Simulation summary

| Compound | System | Method | Mean Born effective charge of Sc [e] | Mean Born effective charge of Zr [e] | Mean Born effective charge of O [e] |
|---|---|---|---|---|---|
| Sc-doped tetragonal (P42/nmc) ZrO2 with Sc on 6.25% of cation sites and compensating vacancies on 1.56% of O sites | in-plane lattice fixed to the polar phase's (111) plane at -2% biaxial strain, most stable orientation of this phase, one Zr30Sc2O63 special quasirandom structure | r2SCAN+rVV10 | 3.99 | 5.40 | -2.70 |